DFT results

ordered ZnS0.5Te0.5 [#115]
functional: HSE06@PBE
calculated VBM–CBM gap: 1.72 eV
expt.: ZnS0.5Te0.5 (alloy): band gap 2.36 eV

SnGeSSe [Pm]
functional: rev-vdW-DF2
V/N: 24.1 Å3/atom